DFT results

LDA predicts that ZrO2:Er (Pca2₁, 6.25% cation-site substitution, 1.56% of O sites vacant for charge balance) (one Zr30Er2O63 quasi-random supercell as a single-domain (111) film, equibiaxial strain of 0%, Voigt axes set with 1 on the long axis and 3 on the polarization vector counted from the fluorite structure) (remark: not checked against measurements) has an effective thin-film piezoelectric coefficient d33,f (substrate-clamped, along the surface normal) of -1.16 pm/V.

transition-state theory on ωB97M-V//r2SCAN+rVV10 gives the reaction O-H* + Ta(NtBu)(NEt2)3 → O-Ta(NtBu)(NEt2)2* + HNEt2 (first ligand exchange) on hydroxylated monoclinic HfO2(-111) with 2.3 terminal and 2.3 bridging OH/nm² (surface cell area 1.31 nm²) (remark: r2SCAN+rVV10 missed its lab check on barriers; the products lie above the transition state) a log10 of the rate constant in s⁻¹ from the adsorbed state at 100 °C of 8.9, a log10 of the rate constant in s⁻¹ from the adsorbed state at 200 °C of 9.6, a log10 of the rate constant in s⁻¹ from the adsorbed state at 300 °C of 10.0 and a log10 of the rate constant in s⁻¹ from the adsorbed state at 400 °C of 10.3.

ωB97M-V//ωB97X-D3(BJ) predicts that gaseous Ga(iPr)2 (name: diisopropylgallium) has a Ga(4p) character of the hole left by vertical ionisation of 43 %, a C(2p) character of the hole left by vertical ionisation of 22 %, a Ga(4s) character of the hole left by vertical ionisation of 19 %, a H(1s) character of the hole left by vertical ionisation of 6 %, a fraction of the orbital vacated by vertical ionization not spanned by the occupied free-atom shells of 6 % and a root-mean-square radius of the orbital emptied on vertical ionisation of 2.0 Å.

DD-r2SCAN gives Na at the Mg position next to a missing O atom in magnesium oxide (space group Fm-3m) (minimum-energy configuration at every charge state) (remark: not checked against measurements) a (-1/0) CTL above the VBM of 5.72 eV, a pressure coefficient of the (0/-1) transition level relative to the valence band maximum of 9 meV/GPa and a pressure coefficient of the (0/-1) transition level relative to the conduction band, as depth below the CBM of 56 meV/GPa.

r2SCAN + spin-orbit coupling + a Boltzmann size-effect model gives dizirconium silicide (space group I4/mcm) (orientation-averaged, single crystal, diffuse surface scattering (p = 0)) (remark: not checked against measurements; its bulk resistivity comes from a calculation that missed its lab check) an electrical resistivity at T = 295 K for a square cross-section interconnect line with 5 nm width of 72.8 micro-ohm cm, an electrical resistivity at T = 295 K for a square cross-section interconnect line with 10 nm width of 48.6 micro-ohm cm, an electrical resistivity at T = 295 K for a square cross-section interconnect line with 20 nm width of 36.3 micro-ohm cm and an electrical resistivity at T = 295 K for a square cross-section interconnect line with 50 nm width of 29.2 micro-ohm cm.

TASK on r2SCAN geometries gives GaN (P63mc) with Se on 1.39% of the N sites (6.1×10²⁰ cm⁻³) (periodic array of neutral dopants, at the undoped r2SCAN lattice, no spin-orbit coupling) (remark: the same calculation in HSE06 missed its lab check) a theoretical ΔEg on doping (host-like band edges) of -0.020 eV.

ωB97X-D3(BJ) gives gaseous FeCl⁻ (quintet, anion of: iron monochloride) a zero-point vibrational energy of 0.018 eV and a harmonic vibrational frequency of 288 1/cm.

PBE0-D3(BJ) predicts that the gas-phase reaction Ru(CO)4(NMe3) → Ru(CO)4 + NMe3 (remark: this method missed its lab check) has a bond-breaking enthalpy at 298 K of 102.7 kJ/mol and a molar reaction entropy Δ_rS_m at 298 K and 1 bar of 188 J/(mol K).